MoReSe4 [Cm, #8] by rSCAN → computed Eg 0.00 eV
KLiTiN2 [P-4m2] by GW (G0W0@PBEsol) → computed Eg 3.00 eV
TaNbO5 [P2_1/m, #11], (010)-oriented surface, film thickness 7.7 Å by HSE06@PBE → computed Eg 4.35 eV
Al6Sb5As [P31m, #157] by PBE0@PBE → computed Eg 2.20 eV
ordered Sc0.5Al0.5N [P4/mmm, #123], (110)-oriented surface, film thickness 6.4 Å by GGA-PBE → computed Eg 1.16 eV
indium monophosphide, (110)-oriented surface, film thickness 6.2 Å by HSE06@PBE → computed Eg 1.19 eV; vs observed: bulk InP (zincblende, F-43m): band gap = 1.41 eV (0 K)
ordered BiSbSe1.5Te1.5 [Cm, #8], two-dimensional crystal, 1-layer by r²SCAN+rVV10 → computed Eg 1.00 eV
In2GaAs3 [Cc] by LAK → computed Eg 0.80 eV